DFT results

crystal & case & method & remark & ⟨d⟩ of the stretching bonds [Å] \\
\hline
amorphous SiO$_{2}$ with 4.1 OH/nm² & band of the antisymmetric C-H stretch of CH3 bonded to Si (4 modes per cell) at the reacting site after the step O-H* + SiMe3(OEt) → O-SiMe2(OEt)* + CH4, 1.5 nm² cell & PBEsol & one small patch, and a learned potential made the glass; the product may have lower forms & 1.103 \\